Simulation summary

- sodium orthovanadate (No. 31), element: Na: DFT-r2SCAN calculated band gap after complete Na removal 0.22 eV